## BaCsH5Na2 (No. 5)
r2SCAN results
formation energy: -0.4 eV per atom

## FeGe2 (No. 140)
r2SCAN results
formation energy: 0.1 eV per atom

## Bi2CuKS4 (No. 10)
PBEsol results
formation energy: -0.5 eV per atom

## BaCaH6Li2 (No. 121)
r2SCAN results
formation energy: -0.6 eV per atom

## Cu3KS2 (No. 12)
r2SCAN results
formation energy: -0.6 eV per atom

## HfRe2 (No. 194)
PBE results
formation energy: -0.4 eV per atom

## La2OsSiAs (P4/nmm)
r2SCAN results
formation energy: -1.1 eV per atom

## K2Mg2O12S3 (No. 198)
r2SCAN results
formation energy: -2.1 eV per atom